First-principles data

Formula, Symmetry, System, Theory, Remark, Result
Hf-Pt-Ni-Zn compound HfPtNiZn, "I4̄m2, no. 119", "(100) surface, d_slab = 5.9 Å", r2SCAN, -, work function 4.22 eV
Ba₂RuAlO₆ (barium ruthenium aluminum oxide), "Fm3̄m, no. 225", -, r2SCAN+SOC, not the ground state, highest spin moment of any atom 1.902 μB; largest magnitude of the atomic orbital moment μ_L 0.022 μB
BaPb₂SrO₄ (barium lead strontium oxide), "Cmmm, no. 65", -, r2SCAN, -, mean atomic volume 18.4 Å³/atom
RuI₃ (ruthenium(III) iodide), "P6₃/mcm, no. 193", "neutral O interstitial (Oᵢ), 24-atom supercell, I-rich conditions", r2SCAN+D3(BJ), "doubtful: the cells may differ in a second way, such as a distortion that only some of them made, so their differences needn't come from the stated change", ΔE_f -0.58 eV
Sn₄S₅ (tin sulfide), "I4/m, no. 87", -, PET-OMAD-S (machine-learned potential), -, C44 12.94 GPa; VRH Poisson's ratio 0.325; longitudinal wave speed c_L in a polycrystal 4.008 km s⁻¹; transverse acoustic velocity v_T in polycrystalline form 2.039 km s⁻¹; θ_D from elastic constants 237.0 K
Ta2W3C5, P-6m2, "neutral W-on-Ta antisite, 40-atom cell, from the pure elements", r2SCAN+rVV10, -, ΔE_f 0.07 eV
Li₄LaSb₃O₈, "I4mm, no. 107", -, HSE06, -, calculated electronic band gap 0.98 eV
Al3BP2As2, R3m, "neutral B vacancy, 32-atom cell", PBEsol, "doubtful: the moment doesn't fit the electron count, so bands are partly filled on this k-mesh", net spin magnetic moment per cell 0.778 μB; highest spin moment of any atom 0.070 μB
Sc₄BiTe₃ (scandium bismuth telluride), "Cmmm, no. 65", -, r2SCAN, -, unit-cell edge length a 8.372 Å; lattice constant b 11.84 Å; c-axis lattice parameter 4.181 Å; calculated density 6.184 g cm⁻³; mean nearest-neighbor separation 2.957 Å; average distance between Sc and its 6 nearest neighbours 2.959 Å
Ta₂Nb₂C₃ (tantalum niobium carbide), "R3̄m, no. 166", "(112̄0) surface, d_slab = 7.8 Å", r2SCAN, -, "near-Fermi-level density of states (DOS, window half-width ≈ 0.2 eV) 0.508 states/eV per atom"
Sr-Tl compound SrTl₃, "Pm3̄m, no. 221", "(111) surface, d_slab = 16.9 Å", PBEsol, -, calculated electronic band gap 0.00 eV
Ni-In-Al compound Ni₃InAl₂, "P4/mmm, no. 123", -, LDA, doubtful: it includes the strain energy of another functional's geometry, formation energy from the elements -0.49 eV/atom
Mg-Hf-In compound MgHf₂In₃, "P4/mmm, no. 123", "(110) surface, d_slab = 6.6 Å", r2SCAN, -, surface formation energy 1.17 J/m2
SrZnO₂ (strontium zinc oxide), "P3₁21, no. 152", "(101̄0) surface, d_slab = 6.5 Å", LDA, -, VBM depth below vacuum 4.09 eV
Y-Au-Bi compound YAuBi₂, "C2/m, no. 12", "neutral Y vacancy defect (v(Y)), 32 atoms/cell", PBEsol, -, "near-Fermi-level density of states (DOS, window half-width ≈ 0.4 eV) 0.488 states/eV per atom"
BaCaTe₄ (barium calcium telluride), "P4/nbm, no. 125", "Sr incorporated on the Ca sublattice (Sr(Ca)), substituted fraction x = 1/8", MGGAC, -, calculated maximum gap around the Fermi energy 1.092 eV; calculated ε(lowest unoccupied) − ε(highest occupied) 1.092 eV
SrMgH4, Cmc21, "(010) surface, 19.9 Å film", HSE06, -, slab thickness d between the centres of the outermost atoms 18.86 Å; shortest interatomic distance 1.861 Å
Lu₂NbVO₈ (lutetium niobium vanadium oxide), "I4̄m2, no. 119", -, HSE06+BSE, doubtful, binding energy of the lowest Q = 0 exciton 1.585 eV; optical gap (lowest bright exciton) 4.038 eV
Cr₂Si₂O₇, "C2/m, no. 12", -, GW (G0W0 from r2SCAN), not the ground state, calculated maximum gap around the Fermi energy 4.134 eV; calculated ε(lowest unoccupied) − ε(highest occupied) 4.134 eV
BaMgPF(101) slab, "P4/nmm, no. 129", d_slab = 7.8 Å, HISS+SOC, -, calculated electronic band gap 2.31 eV
SrAuBiSe3, P21/m, "(010) surface, 12.2 Å film", PBEsol, -, surface formation energy 0.42 J/m2
B₃N₂P, "C222, no. 21", "neutral N vacancy defect (v(N)) (site 1 of 3), 72 atoms/cell", TASK, -, net spin magnetic moment per cell 1.001 μB; highest spin moment of any atom 0.116 μB
Nb₃V₂C₂N₃, "P3m1, no. 156", "neutral N vacancy defect (Va(N)) (next to 6 Nb), 40-atom host supercell, chemical potentials taken from the elemental phases", r2SCAN, -, ΔE_f 3.47 eV
CdZn₄S₂Se₃, "R3m, no. 160", -, r2SCAN+SOC, -, calculated electronic band gap 1.64 eV
CuAgB₂Se₄, "I4̄, no. 82", -, HSE06, -, calculated electronic band gap 2.66 eV
In₈P₅Sb₃, "P1, no. 1", "Te incorporated on the Sb sublattice (Te(Sb)) (site 1 of 3), substituted fraction x = 1/6", r2SCAN-L, doubtful: it includes the strain energy of another functional's geometry, energy of substitution 0.00 eV
Cs₄Au₂AsBi, "Amm2, no. 38", -, HSE06, -, unit-cell edge length a 7.201 Å; lattice constant b 11.56 Å; c-axis lattice parameter 7.982 Å
2H delafossite cuprous aluminate(101̄0) slab, -, d_slab = 12.3 Å, BEEF-vdW, doubtful: it includes the strain energy of another functional's geometry, surface formation energy 0.95 J/m2
Tl₂HfSe₃ (thallium hafnium selenide), "P2₁/m, no. 11", "(010) surface, d_slab = 7.9 Å", HSE06, -, calculated direct band gap 2.740 eV
Fe4Zn3, I4/mmm, "(101) surface, 8.6 Å film", r2SCAN, -, "near-Fermi-level density of states (DOS, window half-width ≈ 0.2 eV) 0.591 states/eV per atom; spin polarization near the Fermi level -42.27 %; highest spin moment of any atom 3.070 μB"
SrIr2GaSn, Cmme, "Bi substituting for Sn, 1 in 6", PBEsol, -, "near-Fermi-level density of states (DOS, window half-width ≈ 0.4 eV) 0.452 states/eV per atom"
Fe2IrRh6, C2/m, "(001) surface, 12.9 Å film", r2SCAN, -, "near-Fermi-level density of states (DOS, window half-width ≈ 0.2 eV) 1.179 states/eV per atom; spin polarization near the Fermi level 13.55 %; highest spin moment of any atom 3.418 μB"